First-principles data

crystal, symmetry, case, theory, remark, result
cubic AuPbAs, "P213, No. 198", -, DFT (PBEsol), -, lowest optical phonon at the zone centre (negative if imaginary) 35.46 cm⁻¹
cubic K2PdH6, "Fm-3m, No. 225", -, DFT-LDA, -, lowest optical phonon at the zone centre (negative if imaginary) 124.7 cm⁻¹
InAl2Sb3, Imm2, -, DFT (PBEsol), -, lowest optical phonon at the zone centre (negative if imaginary) 47.81 cm⁻¹
orthorhombic Mg5Ag6In, "Immm, No. 71", -, PET-MAD-S 1.6 (machine-learned potential), -, lowest optical phonon at the zone centre (negative if imaginary) 32.50 cm⁻¹
monoclinic CsGa5S8, "C2/m, No. 12", -, MACE-MPA-0 (machine-learned potential), doubtful: it relaxed to a cell whose proportions differ from the given one's by over 8%, lowest optical phonon at the zone centre (negative if imaginary) 24.03 cm⁻¹
tetragonal CeCu2Si2, "I4/mmm, No. 139", at 4 GPa, MACE-MPA-0 (machine-learned potential), -, lowest optical phonon at the zone centre (negative if imaginary) 84.96 cm⁻¹
orthorhombic ordered CrSeCl0.5I0.5, "Pmm2, No. 25", -, rev-vdW-DF2, -, lowest optical phonon at the zone centre (negative if imaginary) 53.25 cm⁻¹
NaAlSiSe4, I-4, -, DFT (PBEsol), -, lowest optical phonon at the zone centre (negative if imaginary) 60.01 cm⁻¹; mean electronic relative permittivity 5.652; long-wavelength refractive index (mean over directions) 2.377; birefringence (extraordinary less ordinary index) -0.037